Simulation summary

- amorphous HfO2 with 6.7 OH groups/nm², surface O atom (bonded to 2 H and Hf; donating an H bond to Cl, donating an H bond to O; 2.8 Å below the adsorbate-free surface's top heavy atom) beside intact adsorbed TiCl4, adsorbed at a surface density of 0.84 × 10¹⁴ per cm²: r2SCAN+rVV10 (remark: one small patch, and a learned potential made the glass; a bond of the surface opens) shortest bond length O-H 0.98 Å, longest bond length O-H 0.99 Å, bond length O-Hf 2.27 Å, hydrogen-bond length from H to its acceptor (donated to O) 1.79 Å, hydrogen-bond length from H to its acceptor (donated to Cl) 2.15 Å